Simulation summary

[GeF$_2$(OH)$_3$]⁻(aq) (singlet, trigonal-bipyramidal structure) was studied in B3LYP-D4/C-PCM with 12 explicit outer waters, where its average bond distance r(Ge–F) equals 1.875 angstrom, its mean Ge–O(hydroxo) distance equals 1.795 angstrom, its number of H-bonds donated by the solute to the outer waters equals 2 and its number of HOH···solute hydrogen bonds from the outer waters equals 5.